r2SCAN gives Ti4InBiN2 (P-6m2) a wavelength of the dip in reflectivity of 530 nm and a dip reflectance of 51 %.
r2SCAN gives MnCoAl2 (P4/mmm) a d_NN(Co–Al) of 2.54 angstrom and a d_NN(Mn–Al) of 2.54 angstrom.
r2SCAN gives Ba2PtAuAl4 (Amm2) an electronic DOS at the Fermi energy of 0.50 per eV per atom.
r2SCAN predicts that Sr4Hf3ZrO12 (P-1) has an average Bader volume of Sr of 16.3 Å3, an average Bader volume of Hf of 9.8 Å3, an average Bader volume of Zr of 9.9 Å3 and an average Bader volume of O of 14.1 Å3.